formula  system  functional  shortest Si(adsorbate)-Rh(surface) bond length [Å]
SiI4 on the bare rhodium (111) surface  coverage 1.01 per nm², reacted: split into SiI (on Rh) and 3 × I (on Rh), 3 I-Si bonds opened  rev-vdW-DF2  2.29